{"formula": "BiSeO", "sg": "I4/mmm", "case": "+1% axial strain in the [001] direction", "xc": "PBEsol+D3", "E_strained − E_unstrained [meV per atom]": 0.653, "stress along the uniaxial loading direction (positive for tension) [GPa]": 1.026}
{"formula": "Sn₃SeS₅", "sg": "P3m1", "case": "(0001) plane strained biaxially by +0.75%", "xc": "r²SCAN+D3(BJ)", "E_strained − E_unstrained [meV per atom]": 1.271, "direction-averaged in-plane stress σip (positive for tension) [GPa]": 1.138}
{"formula": "ZnBaTe₂O₇", "sg": "Ama2", "case": "-3% biaxial strain in (001), no Poisson relaxation", "xc": "r2SCAN", "E_strained − E_unstrained [meV per atom]": 19.07, "direction-averaged in-plane stress σip (positive for tension) [GPa]": -7.655}
{"formula": "GaAl2P3", "sg": "Imm2", "case": "-2% uniaxial strain along [100]", "xc": "r2SCAN", "E_strained − E_unstrained [meV per atom]": 3.787, "stress along the uniaxial loading direction (positive for tension) [GPa]": -2.963}
{"formula": "BeMg₂S₃", "sg": "Cc", "case": "shear strain of +1.5% between the [010] and [001] directions", "xc": "PET-OMat-S+D3(BJ) (machine-learned potential)", "E_strained − E_unstrained [meV per atom]": 0.481, "σ_shear [GPa]": 0.529}
{"formula": "antimonselite (Sb₂Se₃)", "case": "-3% biaxial strain in (010), no Poisson relaxation", "xc": "SevenNet-0+D3(BJ) (machine-learned potential)", "E_strained − E_unstrained [meV per atom]": 10.11, "direction-averaged in-plane stress σip (positive for tension) [GPa]": -2.316}
{"formula": "ilmenite-type NbNaO₃", "sg": "R3̄", "case": "+2% biaxial strain in (0001), no Poisson relaxation", "xc": "r2SCAN", "E_strained − E_unstrained [meV per atom]": 9.814, "direction-averaged in-plane stress σip (positive for tension) [GPa]": 5.885}
{"formula": "hexagonal Mg₃BN₃", "case": "(0001) plane strained biaxially by -1.5%", "xc": "rVV10", "E_strained − E_unstrained [meV per atom]": 3.913, "direction-averaged in-plane stress σip (positive for tension) [GPa]": -3.402}
{"formula": "rock-salt InN", "sg": "Fm-3m", "case": "+0.5% uniaxial strain along [111]", "xc": "r2SCAN", "E_strained − E_unstrained [meV per atom]": 0.321, "stress along the uniaxial loading direction (positive for tension) [GPa]": 1.630}
{"formula": "Tl2PdCl3Br", "sg": "Amm2", "case": "-1.6% uniaxial strain along [001]", "xc": "r2SCAN", "E_strained − E_unstrained [meV per atom]": 0.413, "stress along the uniaxial loading direction (positive for tension) [GPa]": -0.257}
{"formula": "CsTlIn2I4", "sg": "P2/m", "case": "+1% uniaxial strain along [010]", "xc": "PBEsol", "E_strained − E_unstrained [meV per atom]": 0.112, "stress along the uniaxial loading direction (positive for tension) [GPa]": 0.082}
{"formula": "PtZrS₃Te", "sg": "P3m1", "case": "+1% biaxial strain in (0001), no Poisson relaxation", "xc": "r²SCAN+rVV10+SOC", "E_strained − E_unstrained [meV per atom]": 2.353, "direction-averaged in-plane stress σip (positive for tension) [GPa]": 1.672}
{"formula": "zinc-blende InP", "sg": "F-43m", "case": "+3.6% shear strain between [001] and [110]", "xc": "PBEsol", "E_strained − E_unstrained [meV per atom]": 4.456, "σ_shear [GPa]": 1.558}
{"formula": "PdRb₂S₂", "sg": "Immm", "case": "+0.5% axial strain in the [100] direction", "xc": "r2SCAN", "E_strained − E_unstrained [meV per atom]": 0.189, "stress along the uniaxial loading direction (positive for tension) [GPa]": 0.458}
{"formula": "AlGa₂P₂As", "sg": "I4̄m2", "case": "(001) plane strained biaxially by -1.5%", "xc": "r2SCAN", "E_strained − E_unstrained [meV per atom]": 4.475, "direction-averaged in-plane stress σip (positive for tension) [GPa]": -2.219}
{"formula": "CuFr₅O₂Po", "sg": "P4/mmm", "case": "+1.5% axial strain in the [110] direction", "xc": "PBEsol", "E_strained − E_unstrained [meV per atom]": 0.491, "stress along the uniaxial loading direction (positive for tension) [GPa]": 0.275}